DFT results

crystal	space group	case	functional	result
Fe7Ir	I4/mmm	-	PBEsol+SOC	calculated energy gap 0.00 eV
MgCd2SeTe2	Cm, no. 8	V_Te[0] (site 2 of 4), cell size N_atoms = 36	HSE06	average nearest-neighbor outward relaxation at the defect site -0.343 Å; maximum host-atom displacement 0.765 Å
CdSn5Se6 (cadmium tin selenide)	C2/m, no. 12	(0 1 0) face, 18.8 Å slab	HISS	CBM depth below vacuum 4.27 eV
Sn3PtS7Te	R3m, no. 160	V_Sn[0], 24-atom cell, μ_i = μ_i(pure element)	HSE06	defect formation energy 2.03 eV
Gd-Lu-Ni-Al compound GdLuNi4Al10	C2/m, no. 12	-	SevenNet-l3i5 (machine-learned potential)	VRH shear modulus G 35.13 GPa; E_VRH 94.14 GPa; ω_max(Γ) of the simulation cell 460.1 cm-1; mixing energy relative to LuNi2Al5 and GdNi2Al5 in the Immm structure 1.452 meV atom⁻¹; polycrystalline Poisson's ratio ν (Hill average) 0.340; polycrystalline longitudinal sound velocity 5.207 km s⁻¹
VN (vanadium nitride)	I4_1md, no. 109	Pb_V, substituted fraction x = 1/18	r2SCAN	a-axis length 2.708 Å; lattice constant c 9.631 Å; average nearest-neighbor distance at the 6-coordinate dopant site 2.273 Å; volume change per atom 4.120 %
ordered PbCdS0.5Se1.5	P1, no. 1	V_Se[0] (site 1 of 3), 32-atom cell, μ_i = μ_i(pure element)	r2SCAN	defect formation energy 2.66 eV
MgZnSn3O8 (magnesium zinc tin oxide)	Cm, no. 8	V_Sn[0] (site 1 of 2), cell size N_atoms = 26	r2SCAN	total spin magnetic moment of the cell 4 Bohr magnetons; largest on-site spin moment 0.729 Bohr magnetons
Ca-Ir-Ga-Sn compound CaIrGaSn	Cmc2_1, no. 36	As_Sn, substituted fraction x = 1/8	r2SCAN	density of electronic states g(E) within roughly 0.4 eV on either side of the Fermi level 0.413 states/eV per atom
Ca-Sc-Zn-Ga compound CaScZnGa	-	(110)-cut slab, thickness ≈ 7 Å, Ba substituted for the outermost Ca	r2SCAN	density of electronic states g(E) within roughly 0.2 eV on either side of the Fermi level 0.661 states/eV per atom
Mg-Hf-Pd compound Mg2HfPd9	P4/mmm, no. 123	Cd_Mg, substituted fraction x = 1/4	r²SCAN+SOC	substitution energy E_sub 0.72 eV
LaNiO3 (lanthanum nickel oxide)	C2/c, no. 15	(0 1 0) face, 5.4 Å slab	HISS	net spin moment 0.20 μ_B/atom
Cr-Rh compound CrRh	Cmmm, no. 65	(1 0 0) face, 11.4 Å slab	LDA	electron work function 5.06 eV
BaCoO3	Cmcm	(100) surface, 8.5 Å film	r2SCAN	density of electronic states g(E) within roughly 0.2 eV on either side of the Fermi level 0.175 states/eV per atom; spin polarisation of the electronic states near the Fermi level 49.35 %; largest on-site spin moment 1.984 Bohr magnetons
Cr2GaSe4	Fd-3m	neutral Se-on-Ga antisite, 28-atom cell, from the pure elements	MACE-MPA-0 (machine-learned potential)	defect formation energy 1.77 eV
Zr-Pt-Au-Al compound Zr3Pt2AuAl3	P-62m, no. 189	-	rVV10	density of electronic states g(E) within roughly 0.2 eV on either side of the Fermi level 0.527 states/eV per atom